First-principles data

RPBE//rev-vdW-DF2 run on Ru(acac)2(ad) → Ru(acac)(ad) + acac(ad) on the (0001) face of ruthenium, acac: acetylacetonate finished: activation energy from the adsorbed reactant = 0.49 eV
optB88-vdW//rev-vdW-DF2 run on decomposition of surface-bound CH2CCH2 to surface-bound CH2CCH and hydrogen adatom on Mo(111) (remark: the same calculation in rev-vdW-DF2 missed its lab check) finished: activation energy from the adsorbed reactant = 0.44 eV, transition-state level on the energy profile, with the gas-phase reactant as zero = -2.11 eV